First-principles data

crystal, symmetry, functional, shear modulus [GPa], Young's modulus [GPa], Poisson's ratio, crystal density [g/cc], bulk modulus [GPa], A_U
Pt2S2Y7, "Imm2, No. 44", DFT-r2SCAN, 34.3, 87.8, 0.28, 6.60, 64.1, 0.47
Co2La8N, "C2/m, No. 12", DFT-r2SCAN, 11.5, 29.9, 0.30, 6.35, 22.9, 1.8
NbTa4Ti5, "C2/m, No. 12", DFT-r2SCAN, 36.4, 101, 0.38, 9.91, 141, 0.31
GaTiZn, "P-6m2, No. 187", DFT-r2SCAN, 87.4, 212, 0.21, 6.73, 123, 0.05